Computed values

- HfO2 [Pca21], Ti on Hf's site, charge +2, spin 1, about C1 symmetry, nucleus: Hf with 7 O at 2.10 to 2.22 Å, 3.26 Å from the atom with the most spin: DD-PBE0 on HSE06 geometries (remark: hardly checked against measurements for such a metal; a lower, rearranged state exists; the electron may be partly the host's own; the isotropic part lacks core polarization) isotropic ¹⁷⁷Hf hyperfine coupling a -6.83 MHz, axial ¹⁷⁷Hf hyperfine coupling b (A∥ = a + 2b) -0.27 MHz